disordered RuO2 layer on Ru(0001), with 3.8 OH per nm² (a model of ruthenium's native oxide) versus amorphous SiO2 with 4.1 OH per nm², initial uptake of MoCl5 after the inhibitor bis(dimethylamino)dimethylsilane (100 Pa; a layer with a one-molecule gap in each cell wherever it stays), precursor at 10 Pa by transition-state theory on r2SCAN+rVV10 (no better than guessing on published processes) (remark: this method missed its lab check on sticking probabilities; first steps on ideal surfaces, not a film's selectivity; one patch of a glass that a learned potential made; the slab has a lower form; this approach missed its lab check on selectivity; uptake on oxidised Ru is rough) => log10(rate on oxidised Ru / rate on SiO2) at 250 °C 4.9